Simulation summary

alpha-quartz SiO2 [P3221], interstitial O, charge +1, spin 1/2, about C1 symmetry by r²SCAN on HSE06 geometries -> total net spin on oxygen atoms 1.01 electrons, total net spin on silicon atoms -0.01 electrons
monoclinic ZrO2 [P21/c], Ti on Zr's site, charge +1, spin 1/2, about C1 symmetry by HSE06 hybrid DFT (remark: a lower, rearranged state exists) -> total net spin on oxygen atoms 1.06 electrons, total net spin on titanium atoms -0.03 electrons, total net spin on zirconium atoms -0.03 electrons